Computed values

cubic HfO2 in Fm-3m
functional: LDA
total energy with respect to the P21/c structure: 55.30 meV atom⁻¹

orthorhombic ZnGeN2 in Pna21
functional: PBE+D3
remark: doubtful: it includes the strain energy of another functional's geometry
total energy with respect to the P21/c structure: -95.38 meV atom⁻¹

hexagonal WO3 in P6/mmm
functional: PBEsol
remark: doubtful: it includes the strain energy of another functional's geometry
total energy with respect to the P21/c structure: 21.45 meV atom⁻¹

rutile-type ZrO2 in P42/mnm
functional: rigid-ion Morse (force field)
total energy with respect to the P21/c structure: -71.57 meV atom⁻¹

akimotoite (MgSiO3) in R-3
functional: PBE
total energy with respect to the P21/c structure: 113.2 meV atom⁻¹

LiMoP2O8 in P3
functional: PBEsol
remark: doubtful: it includes the strain energy of another functional's geometry
total energy with respect to the P21/c structure: 33.29 meV atom⁻¹

hexagonal NaSb in P63/mmc, B4-type starting model
functional: LDA
remark: doubtful: it includes the strain energy of another functional's geometry
total energy with respect to the P21/c structure: 683.7 meV atom⁻¹

Ca2GeO4 in P63mc
functional: PBE
remark: doubtful: it includes the strain energy of another functional's geometry
total energy with respect to the P21/c structure: 260.3 meV atom⁻¹

orthorhombic Sr2CaWO6 in Pmmn
functional: PBE
remark: doubtful: it includes the strain energy of another functional's geometry
total energy with respect to the P21/c structure: 56.21 meV atom⁻¹

tetragonal ZrS2 in P42/nmc
functional: LDA
remark: doubtful: it includes the strain energy of another functional's geometry
total energy with respect to the P21/c structure: 171.3 meV atom⁻¹

orthorhombic TiVO4 in Imm2
functional: revTPSS
remark: doubtful: it includes the strain energy of another functional's geometry
total energy with respect to the P21/c structure: 18.18 meV atom⁻¹

trigonal Bi2O3 in P-3m1
functional: PBE+D3(BJ)
remark: doubtful: it includes the strain energy of another functional's geometry
total energy with respect to the P21/c structure: 0.49 meV atom⁻¹